Simulation summary

At the r2SCAN+rVV10 level, AcS in Fm-3m shows a density ρ of 7.68 g/cm3, a cohesive energy (E_coh) of 5.79 eV per atom and a density of states at the Fermi level of 0.527 per eV per atom.
At the DFT-r2SCAN level, TlPtHo4 in F-43m shows an E_form of -0.74 eV per atom.
According to DFT-HSE06, yttrium hafnate in Ama2 (remark: without LO-TO splitting) has a top zone-centre optical mode of 822 cm^-1.
According to DFT-r2SCAN, the (0001) surface of Mg6Cd4Ti8O9 in P-3m1 has a WF of 4.20 eV.
At the DFT-HSE06 level, PdCd7Hg8O16 in P2_1/c (nonmagnetic calculation) shows a cell volume per atom of 16.5 Å3/atom.
At the DFT-r2SCAN level, Hf4Y2Ca2N7 in P-3m1 shows a density ρ of 8.44 g/cm3, a ΔE vs. competing phases of 145 meV/atom, a cohesive energy (E_coh) of 6.41 eV per atom and a density of states at the Fermi level of 0.30 per eV per atom.
At the DFT-r2SCAN level, CaHfB2O6 in R-3 shows a self-trapped hole (STH) binding energy of 0.83 eV and an ε_STH − ε_VBM of 2.22 eV.
At the DFT-r2SCAN level, the (010) surface plane of ThYSi2 in Cmcm shows a WF of 2.92 eV.